| compound | symmetry | system | functional | average ³¹P isotropic shielding [ppm] | site-to-site spread in the nuclear shielding of phosphorus-31 [ppm] |
|---|---|---|---|---|---|
| monoclinic Sr2P2S6 | P2_1/c | element: P | r2SCAN-L | 189 | 0 |